DFT results

Crystal  Symmetry  Functional  Remark  Result
CsScTe3Zn  #63  HSE06  -  calculated band gap 1.73 eV
In3La4Ni2  #10  r²SCAN  metallic, and in good metals electrons carry most of the heat  K/μ 2.47; longitudinal elastic wave velocity (v_l) 3.38 km/s; v_t 1.73 km/s; average sound velocity 1.94 km/s; T_D 194 K; minimum lattice thermal conductivity κ_min 0.43 W/m-K
Ca2MgO6Rh  #14  r2SCAN shifted to the HSE06 gap  -  refractive index extrapolated to infinite wavelength 2.90; ion-clamped dielectric constant 8.40; optical constant n at 589 nm 4.22; optical anisotropy Δn in the long-wavelength limit 0.110; Δn at 589 nm 0.322; direct optical absorption onset E_onset at 1 μm⁻¹ 1.57 eV
CoO6Sr2Ti  #225  r2SCAN+U  -  paramagnetic Curie–Weiss temperature -18 K; velocity of the slowest spin waves 3.6 km/s
C3Cr2Ga3Sc4  #15  r²SCAN  -  3d orbital population per Sc atom (occupied states) 1.8; occupied Sc 3d band centre relative to E_F -2.42 eV; 3d orbital population per Cr atom (occupied states) 5.0; occupied Cr 3d band centre relative to E_F -2.32 eV; 4s orbital population per Ga atom (occupied states) 1.2; occupied Ga 4s band centre relative to E_F -6.23 eV
Ba2GeS5Y  #36  r2SCAN+rVV10  -  modulus of elasticity in shear 25.1 GPa; E 63.6 GPa; Poisson ratio 0.27; calculated density 4.18 g/cm^3; bulk modulus of elasticity 43.1 GPa; A^U 0.88
FeLa2O6Pt  #2  r2SCAN+U  -  electron DOS effective mass 2.7 mₑ; N_c at 300 K 1.1e+20 cm⁻³; energy of the next same-spin conduction band above the lowest conduction band 0.26 eV; hole effective mass 5.6 mₑ; effective hole mass for density of states calculations 6.8 mₑ; effective valence band density of states (300 K) 4.4e+20 cm⁻³
InMnPt2  #59  r²SCAN  -  largest on-site spin moment (sphere-integrated) 4.15 μ_B
K3ReS4  #36  r2SCAN+rVV10 shifted to the HSE06 gap  -  index of refraction for a-polarized light (589 nm) 1.40; n (E ∥ b, λ = 589 nm) 1.48; c-axis refractive index at 589 nm 1.52
CuPd4W  #47  r²SCAN  -  unscreened free-electron (Drude) plasma energy 5.30 eV; minimum unscreened plasma energy over polarizations 4.27 eV; lowest plasmon energy ħω_pl 9.36 eV; −ε_1/ε_2 at 633 nm 0.14; solar absorptance α_s (opaque) 33 %; luminous transmittance of a 10 nm thick film 14 %
P2Se  #6  r2SCAN+rVV10  -  enthalpy of formation 0.01 eV/atom
Rb2LiAsI6  I4  r2SCAN+rVV10  -  volume per atom 38.0 Å³ per atom